Task: estimate the r2SCAN ΔSCF on r2SCAN+rVV10 geometries result for a surface Ta atom (bonded to 5 N and H, and to C of the adsorbate; 0.7 Å below the adsorbate-free surface's top heavy atom) beside intact adsorbed Pt(MeCp)Me3 on distorted, bare (100) slab of cubic TaN (adsorbed at a surface density of 0.65 × 10¹⁴ per cm²) (remark: its lab check passed, but had no case like this; the thin slab distorts; the surface is metastable, as it has a lower form; partly dissociated, with a bond stretched by over 18%; the slab is probably too thin, so it may be 0.4 eV off).
Answer: Ta 4f7/2 CLS relative to the substrate component 0.01 eV, initial-state contribution to the substrate-referenced tantalum 4f7/2 binding-energy shift -0.04 eV and core-hole screening contribution to the Ta 4f7/2 BE shift relative to the substrate signal 0.05 eV